1. Cr2Ti2C3 (space group C2/m): r²SCAN lattice constant a 10.12 Å, unit-cell edge length b 2.979 Å, c-axis lattice parameter 5.095 Å, ρ 5.351 g/cc, mean nearest-neighbour (NN) spacing 1.994 Å, lattice parameter β (conventional cell) 107.8 degrees
2. Sn2Ag6Ca (space group P4/mmm): r²SCAN lattice constant a 4.559 Å, c-axis lattice parameter 9.281 Å, ρ 7.961 g/cc, mean nearest-neighbour (NN) spacing 2.861 Å